Formula & Space group & Case & Theory & Remark & Result \\
\hline
K2MgZnAs2 & Ibam & K vacancy & a hydrogen-like model (on r2SCAN+rVV10's band mass) & a hydrogen-like estimate & EA − EV 0.07 eV; ionization energy of the deepest defect level, measured from the nearer band edge 0.07 eV \\
CuGeB6 & Cmce & - & DD-RSH-CAM with spin-orbit coupling & - & theoretical DD-RSH-CAM minimum direct gap minus fundamental gap 0.23 eV \\